DFT results

We ran HSE06 on rhombohedral Mg₃Ni₃MnO₈ (space group R-3m) and found that its computed Eg is 3.58 eV.